According to DFT-PBEsol, Sr2RuGa3 in P63/mmc has a formation energy from the elements of -0.38 eV/atom.
At the DFT-PBEsol level, a (100)-oriented orthorhombic GaAlAs2 surface in Imm2, #44 (film thickness 9.3 Å) (remark: doubtful) shows a N(E) within ~0.2 eV of EF of 0.172 states/eV per atom.
At the DFT-r2SCAN level, Bi_Te in a sheet of Si2Te (on 1 of 8 sublattice sites) shows a lattice constant a of 3.851 angstrom, a lattice parameter b of 3.932 angstrom, a thickness between the outermost atoms of 7.533 angstrom, a mean dopant–neighbour distance over the 2 closest atoms of 2.630 angstrom and a change in the in-plane area per atom of -1.057 %.
At the BLYP level, a (111)-oriented cubic Ti2Rh6B surface in Fm-3m, #225 (film thickness 18.0 Å) shows a vacuum work function of 4.61 eV.